Simulation summary

Compound  System  Method  Remark  Reverse activation barrier from the separately adsorbed products [eV]
the reaction SiH3CH3* → SiH2CH3* + H* on Ru/Si-terminated CsCl-type RuSi(110) precovered with 14.4 Si per nm²  0.97 nm² cell  r²SCAN+rVV10//rev-vdW-DF2  the same calculation in rev-vdW-DF2 missed its lab check on clean surfaces' barriers; the surface itself rearranges  1.08